DFT results

CuCl2(001) surface, reaction Cu(PF3)2* + 2 Cl* → Cu vacancy + CuCl2(PF3)2(g) at a top Cu atom (originally bonded to 4 Cl), 1.67 nm² cell by HSE06-D3(BJ)//r2SCAN+rVV10 (remark: not checked against measurements; a lower magnetic state may exist; an electron also moves, which the equation doesn't show; another spin state is close in energy; its electronic state is in doubt) => desorption energy of the etch product 1.29 eV
amorphous GaF3, reaction Ga(C2H5)2* + F* → Ga vacancy + GaF(C2H5)2(g) at a top Ga atom (originally bonded to 5 F), 1.39 nm² cell by rev-vdW-DF2//r2SCAN+rVV10 (remark: not checked against measurements; a state may be metastable; one site of one small amorphous model) => desorption energy of the etch product 2.19 eV
fluorinated monoclinic ZrO2(-111), with 18.0 F per nm², reaction Zr(dmae)* + 3 F* → Zr vacancy + ZrF3(dmae)(g) (dmae = 2-dimethylaminoethoxide) at a top Zr atom (originally bonded to 6 F; already out on the surface, 6.4 Å from its lattice site), in a rebuilt form of the surface, 1.33 nm² cell by ωB97M-V//r2SCAN+rVV10 (remark: not checked against measurements; the surface has many rebuilt forms, and lower ones may exist; the surface is metastable, as it has a lower form) => desorption energy of the etch product 3.30 eV
SrF2(111) surface, reaction Sr(HCOO)* + F* → Sr vacancy + SrF(HCOO)(g) at a top Sr atom (originally bonded to 7 F), 1.29 nm² cell by RPBE//r2SCAN+rVV10 (remark: not checked against measurements) => desorption energy of the etch product 4.34 eV
β-ZrF4(100) bearing one additional ZrF4 unit, reaction Zr(acnac)* + 3 F* → ZrF3(acnac)(g) (acnac = 4-iminopent-2-en-2-olate) at the added Zr atom (originally bonded to 6 F), 1.54 nm² cell by RPBE//r2SCAN+rVV10 (remark: not checked against measurements) => desorption energy of the etch product -0.02 eV
FeF3(01-12), fivefold site, reaction Fe* + 3 F* → Fe vacancy + FeF3(g) at a top Fe atom (originally bonded to 5 F), 1.33 nm² cell by RPBE//r2SCAN+rVV10 (remark: not checked against measurements) => desorption energy of the etch product 2.60 eV
CaF2(111), reaction CaI2* → Ca vacancy + CaI2(g) at a top Ca atom (originally bonded to 7 F), 1.52 nm² cell by ωB97M-V//r2SCAN+rVV10 (remark: not checked against measurements; a state may be metastable) => desorption energy of the etch product 6.21 eV
HfF4(100) surface, reaction Hf(SCH3)4* → Hf vacancy + Hf(SCH3)4(g) at a top Hf atom (originally bonded to 6 F), 1.52 nm² cell by ωB97M-V//r2SCAN+rVV10 (remark: not checked against measurements; a state may be metastable) => desorption energy of the etch product 3.98 eV
CrF3(01-12), fivefold site, reaction Cr(hfac)* + 2 F* → Cr vacancy + CrF2(hfac)(g) at a top Cr atom (originally bonded to 5 F), 1.27 nm² cell by RPBE//r2SCAN+rVV10 (remark: not checked against measurements; includes a rearrangement of the surface) => desorption energy of the etch product 2.93 eV
α-PdCl2 (110), reaction Pd(Me2amd)2* → Pd vacancy + Pd(Me2amd)2(g) (Me2amd = N,N'-dimethylacetamidinate) at a top Pd atom (originally bonded to 4 Cl), 1.55 nm² cell by HSE06-D3(BJ)//r2SCAN+rVV10 (remark: not checked against measurements) => desorption energy of the etch product 4.12 eV
ScF3(100), fivefold site, reaction Sc(PEt3)2* + 3 F* → Sc vacancy + ScF3(PEt3)2(g) at a top Sc atom (originally bonded to 5 F), 1.62 nm² cell by rev-vdW-DF2//r2SCAN+rVV10 (remark: not checked against measurements; a state may be metastable; includes a rearrangement of the surface; the vacancy's form may be peculiar to r2SCAN+rVV10) => desorption energy of the etch product 3.71 eV
(100)-oriented MgO with a clean surface, reaction MgCl2(CH3CN)2* + 2 H* (on O) → Mg vacancy holding 2 H + MgCl2(CH3CN)2(g) at a top Mg atom (originally bonded to 5 O), 1.41 nm² cell by RPBE//r2SCAN+rVV10 (remark: not checked against measurements; a state may be metastable) => desorption energy of the etch product 0.53 eV